crystal	case	functional	remark	segregation energy ΔE_seg from a bulk Mo substitutional site (negative if bound) [eV]
Ta at the Σ9 (221)[1-10] symmetric tilt grain boundary in bcc Mo	substituting for Mo 3.8 Å from the boundary plane, one solute atom per 0.89 nm²	r²SCAN	this method missed its lab check	0.02